{"compound": "MnCo2Ge", "space_group": "Fm-3m", "system": "Li substituting for Ge, 1 in 8", "method": "DFT (r2SCAN)", "substitution energy [eV]": 2.15}
{"compound": "Cu2CdGeSSe3", "space_group": "Cm", "system": "(010) surface, 12.0 Å film", "method": "DFT (r2SCAN)", "IP [eV]": 5.46}
{"compound": "CuRhIrSi", "space_group": "F-43m", "system": "neutral silicon monovacancy (V_Si), relative to the pure elements, supercell of 32 atoms", "method": "hybrid DFT (HSE06)", "remark": "doubtful: it includes the strain energy of another functional's geometry", "formation enthalpy [eV]": 4.83}
{"compound": "Al2Rh2Ca", "space_group": "P4/nmm", "system": "(100) face, 4.3 Å slab", "method": "PET-MAD-S 1.6 (machine-learned potential)", "surface energy per unit area [J m-2]": 1.26}
{"compound": "Au3CuIn", "space_group": "P21/c", "system": "(001) surface, 8.3 Å film", "method": "DFT (PBEsol)", "vacuum work function [eV]": 4.57}
{"compound": "Sn3ZnZr5", "space_group": "P63/mcm", "system": "mercury substituting for zinc (Hg_Zn), on 1 of 4 sublattice sites", "method": "hybrid DFT (HSE06)", "electronic density of states near the Fermi level (within about 0.4 eV) [states/eV per atom]": 0.586}
{"compound": "MnLaGe", "space_group": "P4/nmm", "system": "neutral germanium monovacancy (V_Ge), relative to the pure elements, supercell of 24 atoms", "method": "DFT (r2SCAN)", "remark": "doubtful: it relaxed to a cell whose proportions differ from the given one's by over 8%", "formation enthalpy [eV]": 3.26}
{"compound": "In2Ca6O", "space_group": "Fm-3m", "system": "carbon substituting for oxygen (C_O), on 1 of 4 sublattice sites", "method": "DFT (PBEsol)", "remark": "doubtful", "electronic density of states near the Fermi level (within about 0.4 eV) [states/eV per atom]": 0.775}
{"compound": "CdPd5", "space_group": "C2/m", "method": "DFT (PBEsol)", "bulk modulus K [GPa]": 180}
{"compound": "ZrTeS4", "space_group": "P2/m", "system": "sheet, 1 layer", "method": "DFT-LDA", "ΔH_f [eV/atom]": -0.81}
{"compound": "AgYS2", "space_group": "P-421m", "method": "HISS", "direction-averaged hole mass m_h (harmonic mean) [m₀]": 0.605}
{"compound": "ZnCdMg2S4", "space_group": "Cm", "system": "(010) face, 9.9 Å slab", "method": "hybrid DFT (HSE06)", "E_vac − E_CBM [eV]": 3.20}
{"compound": "Gd4Sb3", "space_group": "I-43d", "system": "tin substituting for antimony (Sn_Sb), on 1 of 12 sublattice sites", "method": "HISS", "electronic density of states near the Fermi level (within about 0.4 eV) [states/eV per atom]": 0.273, "spin polarization ratio near the Fermi energy [%]": 92.87, "total magnetization of the cell [μB]": 123, "highest spin moment of any atom [μB]": 7.443}
{"compound": "Sc6Te3SeS2", "space_group": "C2/m", "system": "(010) face, 17.4 Å slab", "method": "DFT (PBEsol)", "vacuum work function [eV]": 3.26}
{"compound": "SnGeSi2O8", "space_group": "P-4", "method": "DFT (PBEsol)", "a-axis length [angstrom]": 5.077, "lattice constant c [angstrom]": 7.697}
{"compound": "Ga4Se3S", "space_group": "C2/m", "system": "two-dimensional (2D) nanosheet, 1 monolayer", "method": "HSE06+D3(BJ)", "remark": "doubtful: it includes the strain energy of another functional's geometry", "ΔH_f [eV/atom]": -0.63}
{"compound": "CuRhHf4", "space_group": "P4/mmm", "system": "neutral hafnium monovacancy (V_Hf) (next to 4 Cu and 9 Hf), 24 atoms/cell", "method": "HSEsol", "electronic density of states near the Fermi level (within about 0.4 eV) [states/eV per atom]": 0.653}
{"compound": "Ni3NbCa2As4", "space_group": "C222", "system": "scandium substituting for calcium (Sc_Ca), on 1 of 6 sublattice sites", "method": "PET-OMat-S (machine-learned potential)", "substitution energy [eV]": 0.35}
{"compound": "BiCu2Ba2S5", "space_group": "C2/m", "method": "r²SCAN+D3(BJ)-ATM", "average volume per atom [Å³ per atom]": 23.3}
{"compound": "Al2CuSe4", "space_group": "P-42m", "system": "phosphorus substituting for selenium (P_Se), on 1 of 16 sublattice sites", "method": "DFT-LDA", "electronic density of states near the Fermi level (within about 0.4 eV) [states/eV per atom]": 0.396}
{"compound": "Ga4Au4Ca2LaSr", "space_group": "C2/m", "method": "DFT (PBEsol)", "mass density [g/cm3]": 8.624, "mean NN distance [angstrom]": 2.806, "a-axis length [angstrom]": 16.73, "b lattice parameter [angstrom]": 4.542, "lattice constant c [angstrom]": 7.886, "conventional-cell β [°]": 118.1}
{"compound": "RuTiSi", "space_group": "Pnma", "system": "(010) face, 5.9 Å slab", "method": "hybrid DFT (HSE06)", "calculated energy gap [eV]": 0.00}
{"compound": "1T-PtSe2", "space_group": "P-3m1", "method": "SCAN+rVV10", "electronic density of states near the Fermi level (within about 0.4 eV) [states/eV per atom]": 0.116}
{"compound": "NpOSe", "space_group": "P4/nmm", "system": "(100) face, 7.6 Å slab", "method": "DFT (PBEsol)", "remark": "doubtful", "electronic density of states near the Fermi level (within about 0.2 eV) [states/eV per atom]": 2.022, "spin polarization ratio near the Fermi energy [%]": 100}
{"compound": "Mg2Pb4S5Se", "space_group": "Pmm2", "system": "neutral S vacancy (site 2 of 5), 24-atom cell, from the pure elements", "method": "DFT (r2SCAN)", "formation enthalpy [eV]": 2.77}
{"compound": "GaIr2Y5", "space_group": "Fmmm", "system": "zinc substituting for gallium (Zn_Ga), on 1 of 4 sublattice sites", "method": "r²SCAN+SOC", "electronic density of states near the Fermi level (within about 0.4 eV) [states/eV per atom]": 0.836}
{"compound": "HPbOI", "space_group": "C2/m", "method": "BEEF-vdW", "calculated energy gap [eV]": 2.32}
{"compound": "In3AuZr4", "space_group": "P4/mmm", "system": "(110) face, 6.6 Å slab", "method": "DFT (r2SCAN)", "remark": "doubtful", "electronic density of states near the Fermi level (within about 0.2 eV) [states/eV per atom]": 0.909}
{"compound": "LiH2N", "system": "nickel substituting for lithium (Ni_Li) in a sheet, 8.33% Ni substitution", "method": "DFT (PBEsol)", "remark": "doubtful", "IP [eV]": 2.79}
{"compound": "Ga3InMg4Sr2", "space_group": "P-4m2", "system": "neutral indium-on-gallium antisite defect (In_Ga) (4-fold site), relative to the pure elements, supercell of 30 atoms", "method": "DFT (r2SCAN)", "formation enthalpy [eV]": -0.22}
{"compound": "Al2GaAs2Sb", "space_group": "P1", "method": "DFT (r2SCAN)", "a-axis length [angstrom]": 4.129, "b lattice parameter [angstrom]": 7.154, "lattice constant c [angstrom]": 10.92}
{"compound": "Ga4NP2As", "space_group": "Pm", "method": "r²SCAN+D3(BJ)-ATM", "calculated HOMO-LUMO gap [eV]": 0.000}